First-principles data

At the DFT (r2SCAN) level, O_i in PdAl (space group P2_13) shows a point-defect relaxation volume from a 216-site supercell calculation of 11.2 Å^3, a nearest defect atom–Al distance of 1.83 angstrom and a Bader charge of the O defect atom of -1.70 e. According to DFT (LDA), the tetragonal (P42/nmc) phase of Hf0.5Zr0.5O2 with cation-site Ga on 6.25% of cation sites and anion-site F on 3.12% of anion sites (zero external stress, random alloy modelled by one Hf15Zr15Ga2O62F2 SQS) (remark: the same calculation in r2SCAN+rVV10 missed its lab check; the cell is held, and may deform if free) has an εr^S (static, mean) of 50.3, a smallest principal component of the clamped static dielectric tensor of 19.6, an intermediate principal static dielectric constant at constant strain of 53.0 and a largest principal static dielectric constant at fixed strain of 78.4. According to r2SCAN with HSE06 band edges, Zn_i in monoclinic Ga2O3 (atoms exchanged with reservoirs of the pure elements) (remark: a lower state may be missing; not checked against measurements) has an energy of defect formation with the Fermi level at the gap centre of 0.38 eV and a preferred defect charge q with the electron chemical potential at mid-gap of 2 e. At the r2SCAN on HSE06 geometries level, F_O in ferroelectric orthorhombic HfO2 (charge 0, spin 1/2, on the O site with 3 Hf at a mean 2.10 Å, about C1 symmetry, nucleus: O with 4 Hf at 2.12 to 2.21 Å, 2.14 Å from the atom with the most spin) (remark: this charge is never the stable one; the electron may be partly the host's own) shows an e²qQ/h for ¹⁷O of 0.81 MHz and an integrated spin magnetization in the atom's Voronoi volume of 0.092 electrons. According to vdW-DF2, SiH2(NHtBu)2 adsorbed on bare Ru(0001) (intact molecule, surface coverage 0.63 nm^-2) (remark: the same calculation in r2SCAN+rVV10 missed its lab check; at best metastable, as a reacted form is lower in r2SCAN+rVV10) has a binding energy to the surface (negative if bound) of -2.05 eV. At the DFT (PBEsol) level, Pca2₁ Hf0.5Zr0.5O2 with 6.25% Zn on cation sites, compensated by vacancies on 3.12% of O sites (zero external stress, random alloy modelled by one Hf15Zr15Zn2O62 SQS) (remark: not checked against measurements) shows a calculated band-gap energy (counting any defect levels) of 3.6 eV. At the RPBE ΔSCF on r2SCAN+rVV10 geometries level, a C atom (bonded to 3 H and N; one of 2 alike) of gaseous (dimethylamino)silane (SiH3(NMe2)) (molecule in isolation) shows a C 1s BE (vs. E_vac, one-point calibration to experiment) of 291.48 eV and a C 1s binding energy shift relative to C bonded to 4 H in gas-phase CH4 of 0.64 eV. At the harmonic transition-state theory on RPBE//rev-vdW-DF2 level, the reaction Mo(CH2CHCH2)Cp(CO)2* + H* → Mo(CH2CHCH2)(CO)2* + CpH* on Mo(110) precovered with 4.6 H per nm² (surface cell area 1.75 nm²) (remark: a bond is so stretched that an adsorbate may be little more than its pieces; an adsorbed state may be short-lived; the barrier may be far too high, as the path may not begin at the reactant's lowest pose; the barrier may be too low, as DFT didn't follow the whole path; DFT didn't follow the whole path; may be too fast, as any rise to the separated fragments isn't counted) shows a log10 of the forward rate coefficient in s⁻¹ per surface site at 200 °C, for unit coverages of the reactants of -19.6, a log10 of the forward rate coefficient in s⁻¹ per surface site at 300 °C, for unit coverages of the reactants of -13.8 and a log10 of the forward rate coefficient in s⁻¹ per surface site at 400 °C, for unit coverages of the reactants of -9.8. According to r2SCAN on r2SCAN+rVV10 geometries, a surface O atom (bonded to H and Zr, and to Ru of the adsorbate; 0.4 Å above the adsorbate-free surface's top heavy atom) beside intact adsorbed RuO4 on OH-terminated m-ZrO2(-111) (4.5 bridging OH nm⁻²) (θ = 0.75 nm⁻²) (remark: a bond of the surface opens) has a Bader charge on O in the ground state of -1.24 e and a Bader atomic charge q(O) in the core-hole final state, hole charge counted of -0.84 e. At the hybrid DFT (HSE06) level, Cr_Si in β-Si3N4 (charge-state-specific ground-state geometry) (remark: not checked against measurements) shows a (2-/-) defect level above the top of the valence band of 4.18 eV, a pressure derivative of the (-1/-2) level position above the valence-band maximum of 24 meV/GPa and a d[EC − ε(-1/-2)]/dP of -10 meV/GPa. According to r2SCAN with semicore states, an O atom (bonded to 1 In, 1 Ga and 2 Zn at 1.90 to 2.30 Å) in amorphous InGaZnO_x (In/Ga/Zn molar ratio 1/1/2) (pristine, quenched model 6) (remark: such values missed their lab check; a learned potential made the glass) has a ¹⁷O C_Q of 4.05 MHz. At the DD-PBE0 on HSE06 geometries level, Si_i-Ge_Si in Si (q = -1, S = 1/2, approximate Cs symmetry) (remark: probably depends on the cell's size; sensitive to the k-mesh) shows a sum of Ge atomic spin populations of 0.11 electrons and a sum of Si atomic spin populations of 0.89 electrons. At the transition-state theory on rev-vdW-DF2//r2SCAN+rVV10 (no better than guessing on published processes) level, the initial uptake of bis(ethylcyclopentadienyl)ruthenium after the inhibitor butylphosphonic acid (100 Pa; a full layer wherever it stays) on bare Cu(111) versus methylated amorphous SiO2 (a model of SiOCH), with 2.8 Si-CH3 and 1.4 OH per nm² (gas-phase precursor at a pressure of 10 Pa) (remark: this method missed its lab check on sticking probabilities; first steps on ideal surfaces, not a film's selectivity; one patch of a glass that a learned potential made; the slab may have a lower form; this approach missed its lab check on selectivity; uptake on Cu(111) is rough) shows a base-10 logarithm of the uptake rate on Cu(111) relative to SiOCH at 150 °C of -19.0, a base-10 logarithm of the uptake rate on Cu(111) relative to SiOCH at 250 °C of -15.4 and a base-10 logarithm of the uptake rate on Cu(111) relative to SiOCH at 350 °C of -12.9. At the HSE06 on r2SCAN+rVV10 geometries level, Pca2₁ HfO2 with 3.12% Ba on cation sites, compensated by vacancies on 1.56% of O sites ((001) thin film, in-plane biaxial strain -3%, one Hf31BaO63 quasirandom supercell, homogeneous ferroelectric switching along the polar/spacer layer-exchange path) (remark: not checked against measurements) shows a ferroelectric switching energy barrier of 97.9 meV per formula unit. At the ωB97M-V//ωB97X-D3(BJ) level, the gas-phase dissociation SnClI3⁺ → SnI3⁺ + Cl (remark: not checked against measurements) shows a D(0 K) of 1.75 eV. At the DFT (r2SCAN) level, Ta_Al in AlN (in the q = +2 charge state) shows a Ta off-site displacement Δr of 0.07 angstrom.